* ruthenium in Fm3̄m, mode I cleavage on (111): r²SCAN (remark: this method missed its lab check; leaves out plastic flow and lattice trapping) Griffith fracture toughness K_Ic (min. over crack front orientations) 1.65 MPa m^0.5, maximum Griffith mode-I fracture toughness over crack-front directions 1.67 MPa m^0.5
* AlCl₃ on a-SiO₂ with 4.1 F per nm², molecular adsorbate, areal density 0.69 nm⁻²: HSE06-D3//r2SCAN+rVV10 (remark: not checked against measurements; one small patch, and a learned potential made the glass; counts from the monomer, though the vapour can be largely dimers; the surface is metastable, as it has a lower form) adsorption energy, negative when adsorption is favourable -0.91 eV
* In-Ga-Zn oxide (amorphous, 10:1:1 metal atomic ratio), In atom (bonded to 6 O; 2.72 Å from the defect) at interstitial H (charge -1; as a hydroxyl; nearest metals In at 2.6 Å, Ga at 2.7 Å, In at 2.7 Å, In at 3.1 Å and Zn at 3.2 Å): r²SCAN (remark: such values missed their lab check, which had only other elements; a learned potential made the glass; metals trap two of the electrons, and in HSE06 such forms are almost never as stable as charge +1; includes a lasting rearrangement of the glass; the sign means little, as η is near 1) quadrupole coupling constant C_Q of ¹¹⁵In -114 MHz, EFG asymmetry parameter η 0.98
* reaction 6 Al(CH3CH(CH2)CH3)3(g) + Ru(CO)4(g) → RuAl6(s) + 9 CH3CH(CH3)CH3(g) + 9 CH3C(CH2)CH3(g) + 4 CO(g): ωB97M(2) with measured sublimation enthalpies and rev-vdW-DF2's formation energy of the solid (remark: the same calculation in ωB97M-V missed its lab check) change in enthalpy on reaction, ΔH, at 298 K -0.64 eV
* gas-phase reaction Mg(SiMe3)Cl → MgCl + SiMe3: PBE0-D3(BJ) (remark: not checked against measurements) bond dissociation energy at 298 K (as an enthalpy) 224.4 kJ mol⁻¹, reaction entropy ΔSr (298 K, 1 bar) 156 J/(mol K)
* C at the Cu(111)/β-Si₃N₄(0001) coincidence interface, areal solute density 1/0.50 nm⁻², commensurate 9:1 surface cells, θ = 0°, ε(Si₃N₄) = -0.3%, -0.3%: r²SCAN (remark: not checked against measurements; an idealized interface, with no sites tried inside the Si3N4; the conductor would break within itself first; the fracture surfaces are metastable; includes a transfer of charge that parted faces wouldn't have) ΔEFS of an interstitial solute, bulk Cu site to Si₃N₄ fracture surface (negative if bound) -1.48 eV
* (314̄3) twin boundary in hcp Hf: GGA-PBEsol (remark: the same calculation in r2SCAN missed its lab check; may depend on the cell's size; the boundary is a wide layer) interfacial energy of the grain boundary 0.856 J/m²
* InGaZnO₄ in the amorphous phase, Zn atom (neighbours O at 1.89, 1.89 and 1.98 Å; H at 1.70 Å; nearest metal Ga at 3.12 Å; 1.7 Å from the defect) at interstitial H (charge 0; as H on metal; nearest metals Zn at 1.7 Å, Zn at 1.7 Å, Ga at 3.1 Å, Ga at 3.2 Å and Zn at 3.4 Å): LAK on r2SCAN geometries (remark: a learned potential made the glass; the structure isn't a minimum in HSE06; this form is never the stable one in HSE06) s-projected atomic spin population (PAW sphere) -0.008 electrons, spin-up minus spin-down p occupancy of the atom's PAW sphere 0.011 electrons, d-orbital spin population in the atom's PAW sphere 0.057 electrons